{"formula": "Ta6MoCo5", "sg": "Immm", "xc": "mBEEF", "remark": "not the ground state", "net magnetic moment μ [μB per atom]": 0.73}
{"formula": "Ti2TaHfO8", "sg": "C2/m", "case": "+3% biaxial strain in the (001) plane", "xc": "r2SCAN", "net magnetic moment μ [μB per atom]": 0.08}
{"formula": "Co7Ag2Ru3", "sg": "P3m1", "xc": "r2SCAN", "net magnetic moment μ [μB per atom]": 1.04}
{"formula": "MnFe11Ir4", "sg": "Pm-3m", "case": "+0.8% biaxial strain in the (001) plane", "xc": "PBEsol", "net magnetic moment μ [μB per atom]": 2.13}